compound & space group & functional & remark & result \\
\hline
Mg₂PN₃(100)/Ta₂O₅(100) interface & - & r2SCAN+rVV10 & - & work of separation 2.57 J/m²; shortest distance across 2.01 Å; interface dipole -2.58 eV \\
MgF₂(101)/As₂SO₆(001) interface & - & r2SCAN+rVV10 & - & work of separation 0.501 J/m²; shortest distance across 2.15 Å; interface dipole 0.416 eV \\
In₀.₇₅Ga₀.₂₅As/AlAs₀.₇₅Sb₀.₂₅ heterostructure, pseudomorphic on In₀.₂₅Al₀.₇₅As(001) & - & HSE06 + SOC & - & electron barrier from the first layer into the second 0.815 eV; hole barrier from the first layer into the second 0.330 eV; calculated first layer's gap 0.468 eV; calculated second layer's gap 1.61 eV \\
Pnma IrGe(011) on F-43m GaSb(110) & - & r2SCAN+rVV10 & this method failed a lab check: work of separation & work of separation 1.27 J/m² \\
Pd₇Se₄(100)/AlGaN₂(100) [wurtzite (11-20)] interface & - & r2SCAN+rVV10 & this method failed a lab check: work of separation & work of separation 1.81 J/m² \\
Mg(0001)/WSi₂(001) interface & - & r2SCAN+rVV10 & - & work of separation 2.21 J/m²; shortest distance across 2.59 Å; contact potential -0.780 eV \\
P42/mnm TiO2(100) on R-3m Ca2AsI(10-14) & - & r2SCAN+rVV10 with HSE06 band edges & - & valence offset (film less substrate) -2.46 eV; conduction offset (film less substrate) -1.19 eV \\
Ti(0001)/TaO₂(100) interface & - & r2SCAN+rVV10 & - & work of separation 4.18 J/m²; shortest distance across 2.03 Å; contact potential 0.466 eV \\
CaWO₄(001)/Ag₂ZnSnS₄(001) interface & - & r2SCAN+rVV10 & - & work of separation 0.512 J/m²; shortest distance across 2.53 Å; interface dipole -0.135 eV \\
CaCdAsF & P4/nmm & r2SCAN+rVV10 & - & shear modulus 29 GPa; Young's modulus 75 GPa \\
Pd(111)/Na₃Sb(0001) interface & - & r2SCAN+rVV10 & this method failed a lab check: work of separation & work of separation 1.45 J/m² \\
Ta5N8F & C2/m & r2SCAN & - & energy given off on taking up solid Cu 0.00 eV per Cu atom; mass that the first step takes up as Cu 0.0 % \\
PbSe(100)/MnPS₃(001) interface & - & r2SCAN+rVV10 & - & work of separation 0.322 J/m²; shortest distance across 3.65 Å; interface dipole 0.0667 eV \\
RbF(100)/Ca₂SnO₄(010) interface, fit 2 & - & r2SCAN+rVV10 & - & work of separation 0.732 J/m²; shortest distance across 2.29 Å; interface dipole -1.72 eV \\
R-3m SrCN2(01-12) on Pnnm FeP2(010) & - & r2SCAN+rVV10 & - & work of separation 0.550 J/m²; shortest distance across 1.73 Å; interface dipole -2.27 eV \\
BiOI(001)/MgSe(100) stack & - & r2SCAN+rVV10 with HSE06 band edges & - & valence offset (film less substrate) -1.71 eV; conduction offset (film less substrate) -2.23 eV \\